First-principles data

ωB97M-V//r2SCAN+rVV10 predicts that the etch step (*O)2SiF2 + HF(g) + H2O(g) → (*O)SiF3 + *OH + H2O(g) (HF breaking the Si-O back bond, with H2O as the proton's relay) on α-quartz SiO2(0001) with 9.7 geminal silanols per nm² (1.44 nm² cell) (remark: not checked against measurements; a better way to the gas may need less) has an energy change on desorption of the gaseous product of 0.56 eV.
HSE06-D3(BJ)//r2SCAN+rVV10 predicts that the reaction SiH4(g) + Cl* → H* + SiH3Cl(g) (exchange with a surface group; the two bonds swap partners) at a surface Si atom on Cl-covered Si(001)-2×1, strained by −3.0% in its plane (2.22 nm² cell) (remark: not checked against measurements; includes a rearrangement after desorption) has a ΔE_des of the gaseous product of -0.22 eV.
ωB97M-V//r2SCAN+rVV10 gives the reaction Si2H6(g) + Cl* → SiH3* + SiH3Cl(g) (exchange with a surface group; the two bonds swap partners) at a surface Ge atom next to Ge on Cl-terminated Si(001)-(2×1) (2.36 nm² cell) (remark: not checked against measurements; includes a rearrangement after desorption) a ΔE_des of the gaseous product of 0.03 eV.